compound	space group	method	remark	DOS near E$_F$ (about ±0.4 eV) [states/eV per atom]
AuZnAs	P-42m	HSE06 hybrid DFT	doubtful	0.267
Hf$_3$TiTa$_4$Si$_4$	Amm2	BEEF-vdW	-	0.514